r2SCAN meta-GGA gives PtCuAgAu (P4mm) a unscreened plasma energy of free electrons of 6.83 eV, a least unscreened plasma energy over polarisations of 6.04 eV, a plasmonic quality −ε1/ε2 at 633 nm of 0.62, a sunlight absorbed by an opaque piece of 30 %, a daylight through a 10 nm film of 27 % and a width of hyperbolic range of 0.00 eV.

r2SCAN + spin-orbit coupling gives HfTi5Mn4 (P4/mmm) a magnetic anisotropy constant of -1.17 MJ/m³, a magnetic anisotropy energy of -0.27 meV per magnetic atom and a spin magnetisation of 0.24 T.

r2SCAN meta-GGA gives B1 HoSe a permittivity at 633 nm (ε1) of -6.3 and a permittivity at 633 nm (ε2) of 2.1.

r2SCAN meta-GGA gives SrPtSn4 (Cmcm, No. 63) a reflectance (450 nm) of 62 %, a reflectance (550 nm) of 64 %, a reflectance (633 nm) of 66 % and a reflectance (650 nm) of 67 %.